At the DFT-LDA level, CaCd2Zn2Te5 in Imm2 shows an enthalpy of formation of -0.56 eV per atom.

According to PET-OMat-S (machine-learned potential), BaCuSi in P-6m2 has an enthalpy of formation of -0.24 eV per atom.

At the BLYP level, NbPtCu in P-6m2 shows an enthalpy of formation of -0.38 eV per atom.

According to r2SCAN+rVV10, La2NiGaC in P4/mmm has an enthalpy of formation of -0.39 eV per atom.

At the optB86b-vdW level, SnZr2S2Se4 in C2 (remark: doubtful: it includes the strain energy of another functional's geometry) shows an enthalpy of formation of -1.07 eV per atom.

At the PET-OMat-S+D3(BJ) (machine-learned potential) level, Hg4S2SeTe in Amm2 shows an enthalpy of formation of -0.14 eV per atom.

According to GGA-PBEsol, Fe3InSn2 in P6/mmm (remark: not the ground state) has an enthalpy of formation of -0.03 eV per atom.

At the WC level, BaAgCuSi in R3m (remark: doubtful: it includes the strain energy of another functional's geometry) shows an enthalpy of formation of -0.22 eV per atom.

At the DFT-LDA level, Na2LaBiTeS3 in Pm shows an enthalpy of formation of -1.27 eV per atom.

At the r2SCAN+D3(BJ)-ATM level, CsRbHfCl6 in F-43m shows an enthalpy of formation of -2.37 eV per atom.

At the DFT-LDA level, Ti6Mn3TlIn2 in Cmmm (remark: doubtful: it includes the strain energy of another functional's geometry) shows an enthalpy of formation of -0.24 eV per atom.

At the GGA-PBEsol level, BaRh2Sn2 in I4/mmm shows an enthalpy of formation of -0.61 eV per atom.